DFT results

| Crystal | Symmetry | Method | Remark | TiS–HfS mixing energy (P-6m2 endmembers as reference) [meV per atom] |
|---|---|---|---|---|
| ordered Hf0.5Ti0.5S | Imm2, #44 | LAK | doubtful: it includes the strain energy of another functional's geometry | 7.404 |